Computed values

Formula & Space group & Case & Method & Result \\
\hline
Ca2ICl3 & Cm & - & rVV10 & G_Hill 8.63 GPa; polycrystalline Young's modulus (Hill) 22.07 GPa; Γ-point frequency of the computational cell's topmost phonon branch 269.2 1/cm; mixing energy relative to CaI2 and CaCl2 in the R-3m structure 16.61 meV per atom; Poisson's ratio ν_H in the Hill approximation 0.279 \\
LaCu3B & Pm-3m & on the lattice of LaRh3B & HSE06 & density of states within about 0.2 eV of the Fermi energy 0.484 states/eV per atom \\